Calculated properties

## monoclinic ZrO$_{2}$, $\mathrm{B_{Zr}}$ defect, net charge -1, off-centre B in the optimised geometry, akin to an interstitial with an adjacent vacancy
HSE06 results
distance r(B–O) to the nearest O (counting atoms neighbouring B or its initial position): 1.35 Å
radial force constant for the shortest B–O contact (counting O atoms neighbouring B or its unrelaxed site): 23.9 eV/Å²
boron–oxygen separation (2nd closest O atom neighbouring B or its initial position): 1.37 Å
longitudinal force constant between B and the 2nd nearest of the O atoms neighboring it or its starting site: 26.2 eV/Å²
B–O distance for the 3rd nearest O atom among the neighbors of B and of its initial site: 1.43 Å
stretching constant k(B–O) for the 3rd nearest O among atoms neighboring B or its starting site: 20.4 eV/Å²

## the gas-phase ion-pair formation e⁻ + Cu(O2CH) → Cu⁺ + O2CH⁻ + e⁻
r²SCAN-D4//ωB97X-D3(BJ) results
remark: not checked against measurements
thermodynamic energy threshold E$_{thr}$ at 0 K: 8.39 eV

## Rh (space group Fm-3m, cubic), substitutional Mo on the Rh site at the 1/2⟨110⟩ 60° dislocation, b = 1/2⟨110⟩, ξ ∥ ⟨110⟩, (111) glide plane, defect repeated periodically every 8.0 Å along the line
PBEsol results
Mo nearest-neighbour distance in bulk: 2.64 Å
Löwdin charge of Mo in the bulk: 0.26 e

## methylated amorphous SiO2 (a model of SiOCH), with 2.8 Si-CH3 and 1.4 OH per nm², bis(ethylcyclopentadienyl)ruthenium adsorbed on a full inhibitor layer of pivalic acid (bound by tBuCOOH + OH* → C5H9O2* + H2O; 0.7 per nm²), 1.45 nm² cell
transition-state theory on optB88-vdW//r²SCAN+rVV10 results
remark: not checked against measurements; one patch of a glass that a learned potential made; the slab may have a lower form; with estimated vibrations
Arrhenius activation energy of molecular desorption at 250 °C: 0.88 eV
log10 of the first-order rate constant for molecular desorption in s⁻¹ at 150 °C: 7.7
log10 of the first-order rate constant for molecular desorption in s⁻¹ at 250 °C: 9.8
log10 of the first-order rate constant for molecular desorption in s⁻¹ at 350 °C: 11.1

## bare Pt(111), HfCl4 adsorbed on a full inhibitor layer of (dimethylamino)trimethylsilane (bound by SiMe3(NMe2) → SiC5H14N* + ½ H2; 1.8 per nm²), 1.67 nm² cell, gas at 10 Pa
transition-state theory on r²SCAN+rVV10 results
remark: not checked against measurements; it binds more strongly between the inhibitors; rates may be too high at low temperature; with estimated vibrations
log10(θ) at adsorption-desorption equilibrium for the intact molecule, 250 °C, reactions ignored: -8.5

## CoSi2 (space group Fm-3m), fluorite-type structure, under a constant hydrostatic tension of 2 GPa, in tension along [100], other stresses relaxed, stress and strain counted from the hydrostatic state
r2SCAN results
remark: not checked against measurements; run without spin, though a magnetic state lies lower at the highest stress; approximate; only a few wavevectors were tested
true stress at the onset of the first instability (soft phonon mode): 14.4 GPa
engineering strain at which the crystal first becomes unstable in tension: 14.4 %

## a parallel bilayer of WSe2 sliding from AbA BcB to AbA CaC stacking, at +2% biaxial strain, sites lettered from the bottom, anions in capitals
optB86b-vdW results
remark: the same calculation in r2SCAN+rVV10 missed its lab check; sensitive to the choice of valence shells
domain wall width w$_{shear}$ (FK model): 3.82 nm

## Si–H bond cleavage in SiH$_{3}$-H by H2O in aqueous solution, adduct-free direct route in pure H₂O, 3 explicit waters in addition to the reactants
ωB97M-V/SMD//B3LYP-D4 results
remark: this method missed its lab check
reactant-complex free energy at 25 °C, referenced to the free reactants: 17.2 kJ mol⁻¹
ΔG‡ vs. separated reactants (Si–O formation, Si–H cleavage, 4 H transfers, 25 °C): 130.1 kJ mol⁻¹
free energy of the product complex with respect to the isolated reactants at 25 °C: -41.0 kJ mol⁻¹

## pseudomorphic iron on a bare MgO (100) surface
r²SCAN+rVV10 results
remark: this method missed its lab check on wetting
energy change per atom on transferring metal from its unstrained bulk to monolayer 1 (negative when it wets): 2.13 eV
film growth energy per atom for monolayer 2, referenced to the relaxed bulk metal: -0.29 eV
film growth energy per atom for monolayer 3, referenced to the relaxed bulk metal: 0.10 eV
first-monolayer wetting energy per unit area relative to the bulk metal (negative = wetting): 3.87 J m-2
E$_{b}$ per atom at 1 ML vs. free atoms (positive = bound): 2.76 eV

## gaseous tris(tert-butyl)gallium (Ga(tBu)3), C atom (bonded to 3 H and C; one of 9 alike), isolated molecule
r²SCAN ΔSCF on r²SCAN+rVV10 geometries results
remark: its lab check passed, but lacked some of these elements
C 1s CEBE (vs. vacuum, calibrated to one measured line): 289.98 eV
C 1s CLS relative to C coordinated to 4 H in an isolated CH$_{4}$ molecule: -0.86 eV
C 1s binding-energy shift excluding final-state relaxation, relative to C coordinated to 4 H in gaseous CH$_{4}$: 0.16 eV
final-state term of ΔBE(C 1s) vs. gas-phase CH$_{4}$ (reference C bonded to 4 H): -1.02 eV

## amorphous Si2N2O, one Ne atom
transition-state theory on r²SCAN on r²SCAN+rVV10 geometries results
remark: not checked against measurements; a learned potential made the glass; uncertain by an order of magnitude or more; a real film may be far more permeable
log₁₀[P/(mol m⁻¹ s⁻¹ Pa⁻¹)] for the dilute gas at 25 °C, 5-cell median: -46.4
log₁₀[P/(mol m⁻¹ s⁻¹ Pa⁻¹)] for the dilute gas at 200 °C, 5-cell median: -34.5
log₁₀[P/(mol m⁻¹ s⁻¹ Pa⁻¹)] for the dilute gas at 400 °C, 5-cell median: -28.4
log₁₀[P/(mol m⁻¹ s⁻¹ Pa⁻¹)] for the dilute gas at 900 °C, 5-cell median: -22.3

## dissociation of adsorbed SiH$_{2}$F into SiHF* and H* on Si-terminated C54 TiSi$_{2}$(111)
optB88-vdW//rev-vdW-DF2 results
remark: the same calculation in rev-vdW-DF2 missed its lab check
activation barrier relative to the adsorbed reactant: 0.28 eV

## amorphous In$_{2}$O$_{3}$ (a-In$_{2}$O$_{3}$), O atom (bonded to 3 In at 2.06 to 2.13 Å), defect-free, melt-quenched sample 4
LAK on r²SCAN geometries results
remark: such values missed their lab check; a learned potential made the glass
nuclear quadrupole coupling constant C_Q of ¹⁷O: 4.84 MHz

## layer of atomic hydrogen adsorbed on silicon-terminated HfSi(210) (cell axes ordered b < c < a), supercell area of 1.07 nm²
rev-vdW-DF2 results
remark: not checked against measurements
average formation energy per adsorbate at a coverage of 0.9 nm⁻², relative to gas-phase H$_{2}$: -0.23 eV
average formation energy per adsorbate at a coverage of 3.7 nm⁻², relative to gas-phase H$_{2}$: -0.23 eV
average formation energy per adsorbate at a coverage of 5.6 nm⁻², relative to gas-phase H$_{2}$: -0.23 eV
average formation energy per adsorbate at a coverage of 7.5 nm⁻², relative to gas-phase H$_{2}$: -0.21 eV
average formation energy per adsorbate at a coverage of 13.1 nm⁻², relative to gas-phase H$_{2}$: -0.17 eV
average formation energy per adsorbate at a coverage of 15.0 nm⁻², relative to gas-phase H$_{2}$: -0.16 eV

## Si, interstitial Li ($\mathrm{Li_{i}}$) diffusion, path: the lowest for long-range travel, charge +1
HSE06 results
remark: the same calculation in r2SCAN missed its lab check
lowest eigenvalue of the saddle-point elastic dipole tensor relative to the orientation-averaged ground state (positive for lattice expansion): -0.8 eV
intermediate principal component of the activation elastic dipole, saddle point minus orientation-averaged ground state (positive if it expands the crystal): 2.8 eV
maximum eigenvalue of the elastic dipole difference P$_{saddle}$ − ⟨P$_{gs}$⟩, with ⟨ ⟩ the average over orientations (positive = expansive): 2.8 eV

## the reaction Ni(iPr-amd)2(g) + SiH2Cl2(g) → NiSi(s) + 2 CH3CH(CH3)NCCH2(g) + 2 CH3CN(g) + C2H2(g) + 4 H2(g) + 2 HCl(g), iPr-amd: N,N'-diisopropylacetamidinate
r²SCAN+rVV10//rev-vdW-DF2 results
remark: this method missed its lab check, putting depositions too far uphill
reaction energy from total electronic energies: 10.04 eV
Gibbs free energy of reaction at 200 °C and 1 bar partial pressure of each gas: 2.21 eV
Gibbs free energy of reaction at 300 °C and 1 bar partial pressure of each gas: 0.86 eV
Gibbs free energy of reaction at 400 °C and 1 bar partial pressure of each gas: -0.50 eV